DFT (r2SCAN) predicts that ScHf<sub>2</sub>TiFe<sub>4</sub>Sn<sub>4</sub> (Pm) has a total magnetic moment per atom of 0.01 μB per atom. DFT (PBEsol) gives Ti<sub>4</sub>NbAl (P3m1) a G of 66.3 GPa and an E-modulus of 170 GPa. r2SCAN+U gives La6Cr6O17 (C2) a bulk modulus K of 168 GPa. the RPA on formation and cohesion (on r2SCAN's orbitals) predicts that Pd<sub>7</sub>In<sub>5</sub> (Immm) has a RPA atomization energy per atom of 3.70 eV atom⁻¹. r2SCAN+rVV10 predicts that AuGaTiS4 (P63mc) (remark: the magnetic order is undecided) has a total magnetic moment per atom of 0.00 μB per atom. r2SCAN+U gives CrV<sub>2</sub>O<sub>6</sub> (Pc) a calculated E<sub>gap</sub> of 0.65 eV. r2SCAN+rVV10 gives BiMg<sub>3</sub>O<sub>5</sub> (P-1) a total magnetic moment per atom of 0.00 μB per atom. DFT (r2SCAN) gives the (311) double perovskite Cs<sub>2</sub>CuSbCl<sub>6</sub> surface (remark: perhaps lowered by a distortion) an E<sub>surf</sub> of 0.16 J/m^2.